{"formula": "AlF3", "case": "recoiling F atom, α-AlF3 structure, bonded to 2 Al, 176-atom cell at 0 K, kicked along [-0.74 -0.26 1 0.58], 97° from pointing at a bonded neighbour, on a line that passes 0.1 Å from the F atom 2.9 Å ahead, one trajectory after a recoil of 24.8 eV", "xc": "r²SCAN molecular dynamics", "number of surviving Al vacancies": 0.00, "number of surviving F vacancies": 1, "number of displaced atoms remaining (interstitial, off-site or antisite)": 1, "number of same-species replacements": 1, "final PKA displacement [Å]": 2.9}